First-principles data

crystal, system, theory, minimum Ru-Ru bond length between adsorbate and surface [angstrom], "shortest C-Ru distance (adsorbate C, surface Ru) [angstrom]", longest Ru-C bond length in the adsorbate [angstrom], maximum C-C bond length within the adsorbate [angstrom], intra-adsorbate Ru–H bond length [angstrom], intra-adsorbate C–H bond length [angstrom]
Ru(CH2CHCHCH2)(PhEt) adsorbed on Ru(0001), PhEt: ethylbenzene, rev-vdW-DF2, 2.48, 2.17, 2.44, 1.52, 1.89, 1.16